We ran the study of doping limits (r²SCAN, against HSE06's band edges) on AuScO2 in P63/mmc and found that its CBM energy minus n-type Fermi-level pinning energy is 1.93 eV, its p-type dopability limit above the valence band edge is -1.39 eV and its lower of the n-type and p-type doping limits is -1.39 eV. When CsNdO2 in P63/mmc is calculated with the study of doping limits (r²SCAN, against HSE06's band edges), the CBM energy minus n-type Fermi-level pinning energy is 0.51 eV and the p-type dopability limit above the valence band edge is 0.72 eV. We ran the study of doping limits (r²SCAN+rVV10, against HSE06's band edges) on AgIn5Se8 in P-42m and found that its CBM energy minus n-type Fermi-level pinning energy is -0.12 eV and its p-type dopability limit above the valence band edge is 0.48 eV. When Ca<sub>2</sub>MgO<sub>3</sub> (calcium magnesium oxide) in P-3m1, No. 164 is calculated with the study of doping limits (r²SCAN, against HSE06's band edges), the CBM energy minus n-type Fermi-level pinning energy is 0.53 eV and the p-type dopability limit above the valence band edge is 0.22 eV. When MgGa2Te2S2 in R-3m is calculated with the study of doping limits (r²SCAN+rVV10, against HSE06's band edges), the CBM energy minus n-type Fermi-level pinning energy is -0.12 eV, the p-type dopability limit above the valence band edge is 0.46 eV and the lower of the n-type and p-type doping limits is -0.12 eV. We ran the study of doping limits (r²SCAN, against HSE06's band edges) on Au2 Ge1 Hg1 S3 Se1 in Cm, No. 8 and found that its CBM energy minus n-type Fermi-level pinning energy is 1.13 eV. When Cd<sub>3</sub>BeTe<sub>4</sub> (cadmium beryllium telluride) in I-42m, No. 121 is calculated with the study of doping limits (r²SCAN+rVV10, against HSE06's band edges), the CBM energy minus n-type Fermi-level pinning energy is 0.30 eV and the p-type dopability limit above the valence band edge is -0.43 eV. We ran the study of doping limits (r²SCAN+rVV10, against HSE06's band edges) on As1 In1 Te3 in P2<sub>1</sub>/m, No. 11 and found that its CBM energy minus n-type Fermi-level pinning energy is -0.57 eV, its p-type dopability limit above the valence band edge is 0.21 eV and its larger of the n-type and p-type doping limits is 0.21 eV.